| formula | symmetry | method | result |
|---|---|---|---|
| tetragonal intermetallic ScTaRh2 | P4/mmm | r2SCAN | maximum ρλ over the transport axes 9.39 ×10⁻¹⁶ Ω m² |
| tetragonal Cs2RbTaPo4 | I-42m | r²SCAN+rVV10 | me* 0.91 m_e |